First-principles data

InGaZnO$_4$ (amorphous, low density, 5.24 g/cm³), O vacancy (charge +1; the missing O was bonded to 1 In and 2 Zn; nearest metals Zn at 2.1 Å, Zn at 2.2 Å, In at 2.2 Å, Zn at 3.5 Å and In at 5.0 Å) by HSE06 hybrid DFT (remark: not checked against measurements; a learned potential made the glass) => relative energy E$_{rel}$ (zero at the mean of the two neighboring charge states, positive for a never-stable form) 1.28 eV